amorphous Al2O3 sandwiched between TaN(001) electrodes, Ta atom (bonded to 5 N at 2.15 to 2.30 Å and 1 Al at 2.71 Å; in the electrode's outer plane) in a stack; PBEsol ΔSCF on r2SCAN geometries (remark: atoms' shifts narrowly missed their lab check; one small model of the interface; the stack has a lower, rebuilt form); Fermi-referenced Ta 4f binding energy of the solid minus the vacuum-referenced value for TaF5 gas: -11.58 eV; ΔE_B(Ta 4f) relative to the mean line inside the electrode: -0.24 eV; initial-state contribution to the Ta 4f core-level shift relative to the mean line inside the electrode: -0.29 eV; final-state contribution to the Ta 4f core-level shift relative to the mean line inside the electrode: 0.05 eV
amorphous Ta2O5 sandwiched between TiN(001) electrodes, Ta atom (bonded to 4 O at 1.72 to 1.94 Å; 3.0 Å into the amorphous Ta2O5 from the electrode's outer plane) in a stack; PBEsol ΔSCF on r2SCAN geometries (remark: atoms' shifts narrowly missed their lab check; one small model of the interface; a final state screened by an electron from the metal, up to 1 eV under the poorly screened one; the oxide's binding energies are probably too high); Fermi-referenced Ta 4f binding energy of the solid minus the vacuum-referenced value for TaF5 gas: -10.23 eV
TaN(001)/amorphous HfO2/TaN(001) with an excess of 4.8 O atoms nm⁻², Ta atom (bonded to 2 O at 2.01 to 2.02 Å and 4 N at 2.11 to 2.38 Å; bonded to the added O; in the electrode's outer plane) at interstitial O (1.9 Å into the amorphous HfO2 from the electrode's outer plane) in a stack; PBEsol ΔSCF on r2SCAN geometries (remark: atoms' shifts narrowly missed their lab check; one small model of the interface; the stack has a lower, rebuilt form; includes a wider rearrangement of the stack); Fermi-referenced Ta 4f binding energy of the solid minus the vacuum-referenced value for TaF5 gas: -11.19 eV; Ta 4f XPS chemical shift from the mean line of the electrode interior in the defect-free stack: 0.20 eV; initial-state component of the Ta 4f binding-energy shift, referenced to the average peak position inside the electrode in the defect-free structure: -0.01 eV; final-state contribution to the Ta 4f core-level shift relative to the mean line inside the electrode without the defect: 0.21 eV